Relaxed structures from a DFT study of Ru (Fm-3m); in hydrostatic tension

They can include metastable forms, forms that only their symmetry keeps from distorting, and reference structures, such as a clean host or a free molecule. Many lattices were held, and may come from another functional.

The crystal (Ru), relaxed in r2SCAN with its hydrostatic tensile strain held at 0.8%:
{"group": "Fm-3m", "cell": {"a": 3.815}, "sites": [["Ru", "4a", 0, 0, 0]]}

The crystal (Ru), relaxed in r2SCAN with its hydrostatic tensile strain held at 2%:
{"group": "Fm-3m", "cell": {"a": 3.86}, "sites": [["Ru", "4a", 0, 0, 0]]}

The crystal (Ru), relaxed in r2SCAN with its hydrostatic tensile strain held at 4%:
{"group": "Fm-3m", "cell": {"a": 3.936}, "sites": [["Ru", "4a", 0, 0, 0]]}

The crystal (Ru), relaxed in r2SCAN with its hydrostatic tensile strain held at 6%:
{"group": "Fm-3m", "cell": {"a": 4.012}, "sites": [["Ru", "4a", 0, 0, 0]]}

The crystal (Ru), relaxed in r2SCAN with its hydrostatic tensile strain held at 8%:
{"group": "Fm-3m", "cell": {"a": 4.088}, "sites": [["Ru", "4a", 0, 0, 0]]}

The crystal (Ru), relaxed in r2SCAN with its hydrostatic tensile strain held at 10%:
{"group": "Fm-3m", "cell": {"a": 4.163}, "sites": [["Ru", "4a", 0, 0, 0]]}

The crystal (Ru), relaxed in r2SCAN with its hydrostatic tensile strain held at 12%:
{"group": "Fm-3m", "cell": {"a": 4.239}, "sites": [["Ru", "4a", 0, 0, 0]]}

The crystal (Ru), relaxed in r2SCAN with its hydrostatic tensile strain held at 14%:
{"group": "Fm-3m", "cell": {"a": 4.315}, "sites": [["Ru", "4a", 0, 0, 0]]}

The crystal (Ru), relaxed in r2SCAN with its hydrostatic tensile strain held at 16%:
{"group": "Fm-3m", "cell": {"a": 4.39}, "sites": [["Ru", "4a", 0, 0, 0]]}

The crystal (Ru), relaxed in r2SCAN with its hydrostatic tensile strain held at 18%:
{"group": "Fm-3m", "cell": {"a": 4.466}, "sites": [["Ru", "4a", 0, 0, 0]]}

The crystal (Ru), relaxed in PBEsol with its hydrostatic tensile strain held at 0.8%:
{"group": "Fm-3m", "cell": {"a": 3.799}, "sites": [["Ru", "4a", 0, 0, 0]]}

The crystal (Ru), relaxed in PBEsol with its hydrostatic tensile strain held at 2%:
{"group": "Fm-3m", "cell": {"a": 3.844}, "sites": [["Ru", "4a", 0, 0, 0]]}

The crystal (Ru), relaxed in PBEsol with its hydrostatic tensile strain held at 4%:
{"group": "Fm-3m", "cell": {"a": 3.92}, "sites": [["Ru", "4a", 0, 0, 0]]}

The crystal (Ru), relaxed in PBEsol with its hydrostatic tensile strain held at 6%:
{"group": "Fm-3m", "cell": {"a": 3.995}, "sites": [["Ru", "4a", 0, 0, 0]]}

The crystal (Ru), relaxed in PBEsol with its hydrostatic tensile strain held at 8%:
{"group": "Fm-3m", "cell": {"a": 4.071}, "sites": [["Ru", "4a", 0, 0, 0]]}

The crystal (Ru), relaxed in PBEsol with its hydrostatic tensile strain held at 10%:
{"group": "Fm-3m", "cell": {"a": 4.146}, "sites": [["Ru", "4a", 0, 0, 0]]}

The crystal (Ru), relaxed in PBEsol with its hydrostatic tensile strain held at 12%:
{"group": "Fm-3m", "cell": {"a": 4.221}, "sites": [["Ru", "4a", 0, 0, 0]]}

The crystal (Ru), relaxed in PBEsol with its hydrostatic tensile strain held at 14%:
{"group": "Fm-3m", "cell": {"a": 4.297}, "sites": [["Ru", "4a", 0, 0, 0]]}

The crystal (Ru), relaxed in PBEsol with its hydrostatic tensile strain held at 16%:
{"group": "Fm-3m", "cell": {"a": 4.372}, "sites": [["Ru", "4a", 0, 0, 0]]}

The crystal (Ru), relaxed in PBEsol with its hydrostatic tensile strain held at 18%:
{"group": "Fm-3m", "cell": {"a": 4.447}, "sites": [["Ru", "4a", 0, 0, 0]]}

The crystal (Ru), relaxed in RPBE with its hydrostatic tensile strain held at 0.8%:
{"group": "Fm-3m", "cell": {"a": 3.86}, "sites": [["Ru", "4a", 0, 0, 0]]}

The crystal (Ru), relaxed in RPBE with its hydrostatic tensile strain held at 2%:
{"group": "Fm-3m", "cell": {"a": 3.906}, "sites": [["Ru", "4a", 0, 0, 0]]}

The crystal (Ru), relaxed in RPBE with its hydrostatic tensile strain held at 4%:
{"group": "Fm-3m", "cell": {"a": 3.982}, "sites": [["Ru", "4a", 0, 0, 0]]}

The crystal (Ru), relaxed in RPBE with its hydrostatic tensile strain held at 6%:
{"group": "Fm-3m", "cell": {"a": 4.059}, "sites": [["Ru", "4a", 0, 0, 0]]}

The crystal (Ru), relaxed in RPBE with its hydrostatic tensile strain held at 8%:
{"group": "Fm-3m", "cell": {"a": 4.135}, "sites": [["Ru", "4a", 0, 0, 0]]}

The crystal (Ru), relaxed in RPBE with its hydrostatic tensile strain held at 10%:
{"group": "Fm-3m", "cell": {"a": 4.212}, "sites": [["Ru", "4a", 0, 0, 0]]}

The crystal (Ru), relaxed in RPBE with its hydrostatic tensile strain held at 12%:
{"group": "Fm-3m", "cell": {"a": 4.288}, "sites": [["Ru", "4a", 0, 0, 0]]}

The crystal (Ru), relaxed in RPBE with its hydrostatic tensile strain held at 14%:
{"group": "Fm-3m", "cell": {"a": 4.365}, "sites": [["Ru", "4a", 0, 0, 0]]}

The crystal (Ru), relaxed in RPBE with its hydrostatic tensile strain held at 16%:
{"group": "Fm-3m", "cell": {"a": 4.442}, "sites": [["Ru", "4a", 0, 0, 0]]}

The crystal (Ru), relaxed in RPBE with its hydrostatic tensile strain held at 18%:
{"group": "Fm-3m", "cell": {"a": 4.518}, "sites": [["Ru", "4a", 0, 0, 0]]}
